crystal  space group  method  result
hexagonal Zn12Au7Sr2  P-6  r2SCAN meta-GGA  Bader volume averaged over Sr sites 18.5 Å3; Bader volume averaged over Au sites 24.3 Å3; Bader volume averaged over Zn sites 14.2 Å3
monoclinic C6H4N4S3  P2_1/c  r2SCAN+rVV10  Bader volume averaged over C sites 9.0 Å3; Bader volume averaged over H sites 5.2 Å3; Bader volume averaged over N sites 18.2 Å3; Bader volume averaged over S sites 24.5 Å3
triclinic C6H6N4O4  P-1  r2SCAN+rVV10  Bader volume averaged over C sites 8.6 Å3; Bader volume averaged over H sites 3.6 Å3; Bader volume averaged over O sites 14.8 Å3; Bader volume averaged over N sites 10.9 Å3
Cu5Ge2  R3m  r2SCAN meta-GGA  Bader volume averaged over Cu sites 12.1 Å3; Bader volume averaged over Ge sites 16.6 Å3
tetragonal CrV14  P4_2/mnm  r2SCAN meta-GGA  Bader volume averaged over V sites 13.3 Å3; Bader volume averaged over Cr sites 15.5 Å3
La21Fe8Sn7C12  Fm-3m  r2SCAN meta-GGA  Bader volume averaged over La sites 24.7 Å3; Bader volume averaged over Fe sites 13.7 Å3; Bader volume averaged over Sn sites 46.1 Å3; Bader volume averaged over C sites 15.3 Å3
rhombohedral Al3MnSc2  R-3m  r2SCAN meta-GGA  Bader volume averaged over Sc sites 12.6 Å3; Bader volume averaged over Mn sites 21.1 Å3; Bader volume averaged over Al sites 20.0 Å3
monoclinic Ni2ScB2  C2/c  r2SCAN meta-GGA  Bader volume averaged over Sc sites 10.5 Å3; Bader volume averaged over Ni sites 12.9 Å3; Bader volume averaged over B sites 9.3 Å3
triclinic Hg2TlNaCl8  P-1  r2SCAN+rVV10  Bader volume averaged over Na sites 9.3 Å3; Bader volume averaged over Tl sites 18.2 Å3; Bader volume averaged over Hg sites 21.6 Å3; Bader volume averaged over Cl sites 31.0 Å3
CaNb2S4  Pbcm  r2SCAN meta-GGA  Bader volume averaged over Ca sites 14.1 Å3; Bader volume averaged over Nb sites 13.5 Å3; Bader volume averaged over S sites 24.8 Å3
orthorhombic NiTiB3  Cmcm  r2SCAN meta-GGA  Bader volume averaged over Ti sites 8.0 Å3; Bader volume averaged over Ni sites 9.7 Å3; Bader volume averaged over B sites 7.9 Å3
monoclinic Ga2Te3  P2_1/c  r2SCAN+rVV10  Bader volume averaged over Ga sites 17.6 Å3; Bader volume averaged over Te sites 42.8 Å3
hexagonal Zn3Pt2Sc  P6/mmm  r2SCAN meta-GGA  Bader volume averaged over Sc sites 12.3 Å3; Bader volume averaged over Pt sites 21.4 Å3; Bader volume averaged over Zn sites 13.9 Å3
V9O22  P21  r2SCAN+U  Bader volume averaged over V sites 6.9 Å3; Bader volume averaged over O sites 13.9 Å3
K2AlH4F  P4/mmm  r2SCAN meta-GGA  Bader volume averaged over K sites 21.2 Å3; Bader volume averaged over Al sites 4.0 Å3; Bader volume averaged over H sites 14.6 Å3; Bader volume averaged over F sites 13.2 Å3
trigonal Tl6O2Se  P31m  r2SCAN+rVV10  Bader volume averaged over Tl sites 28.9 Å3; Bader volume averaged over O sites 13.6 Å3; Bader volume averaged over Se sites 30.0 Å3